Simulation summary

| Formula | Space group | Case | Theory | Remark | Formation energy [eV] |
|---|---|---|---|---|---|
| Ta2WMo2 | Fmm2, #42 | neutral Ta-on-W antisite defect (Ta_W), 35-atom supercell, elemental reference states | r2SCAN+SOC | doubtful: it includes the strain energy of another functional's geometry | -0.15 |